First-principles data

AlN(0001) with a 3:4 ratio of adsorbed F to top-layer Al, N atom (bonded to 2 C, and to Al of the surface) of intact adsorbed pyridine, surface coverage 1.00 nm⁻² | PBEsol ΔSCF on r²SCAN+rVV10 geometries (remark: its lab check passed, but had no case like this; the slab has an unscreened polarization field; the slab's own field lowers the top's lines by roughly 0.55 eV against the substrate's; a bond of the surface opens) | N 1s BE (vs. E_vac of the adsorbate-free surface, one-point calibration to experiment): 405.94 eV | ΔE_B(N 1s) relative to the substrate line: 2.47 eV
β-Si3N4(0001) slab terminated by 6.0 NH2 and 6.0 NH per square nanometer of surface, N atom (in a molecule with no bond to the surface; bonded to 2 C and Ti; accepting an H bond from N; one of 4 alike) of intact adsorbed Ti(NMe2)4, surface coverage 0.67 nm⁻² | PBEsol ΔSCF on r²SCAN+rVV10 geometries (remark: its lab check passed, but had no case like this) | N 1s BE (vs. E_vac of the adsorbate-free surface, one-point calibration to experiment): 402.32 eV | ΔE_B(N 1s) relative to the substrate line: 1.77 eV
clean TiN(100) slab, N atom (in C2H6N; bonded to 2 C, and to Ti of the surface) of the adsorbed product of the step Sn(NMe2)4 → Sn(NMe2)3* + NMe2*, surface coverage 0.86 nm⁻² | PBEsol ΔSCF on r²SCAN+rVV10 geometries (remark: its lab check passed, but had no case like this; the product may have lower forms; the hole is probably overscreened in this small cell) | binding energy of the N 1s photoemission line (zero at the Fermi level, calibrated using one measured line): 398.03 eV | ΔE_B(N 1s) relative to the substrate line: 0.59 eV
hydroxylated m-HfO2(-111) slab with 2.3 singly coordinated and 2.3 bridge-bonded OH groups per nm² of surface, N atom (in C6H18N3Sn; bonded to 2 C and Sn) of the adsorbed product of the step O-H* + Sn(NMe2)4 → O-Sn(NMe2)3* + HNMe2, surface coverage 0.76 nm⁻² | PBEsol ΔSCF on r²SCAN+rVV10 geometries (remark: its lab check passed, but had no case like this; the product may have lower forms) | N 1s BE (vs. E_vac of the adsorbate-free surface, one-point calibration to experiment): 403.08 eV
bare Ru(0001), N atom (bonded to 2 H and C, and to Ru of the surface) of intact adsorbed (3-aminopropyl)triethoxysilane, coverage 0.63 per nm² | r²SCAN ΔSCF on r²SCAN+rVV10 geometries (remark: its lab check passed, but had no case like this) | binding energy of the N 1s photoemission line (zero at the Fermi level, calibrated using one measured line): 399.76 eV
adsorbate-free Ge(100) with buckled Ge-Ge dimers in a p(2×2) arrangement, N atom (in C2H6N; bonded to 2 C, and to Ge of the surface) of the adsorbed product of the step SiH(NMe2)3 → SiH(NMe2)2* + NMe2*, surface coverage 0.78 nm⁻² | HSE06 ΔSCF on r²SCAN+rVV10 geometries (remark: its lab check passed, but had no case like this; the product may have lower forms) | N 1s BE (vs. E_vac of the adsorbate-free surface, one-point calibration to experiment): 402.44 eV
α-cristobalite SiO2(101) with a surface NH2 density of 4.9 nm⁻², N atom (in C6H18N3Sn; bonded to 2 C and Sn; one of 3 alike) of the adsorbed product of the step N-H* + Sn(NMe2)4 → N-Sn(NMe2)3* + HNMe2, surface coverage 0.61 nm⁻² | PBEsol ΔSCF on r²SCAN+rVV10 geometries (remark: its lab check passed, but had no case like this; one of several forms of this termination; the surface is metastable, as it has a lower form; the product may have lower forms) | N 1s BE (vs. E_vac of the adsorbate-free surface, one-point calibration to experiment): 402.64 eV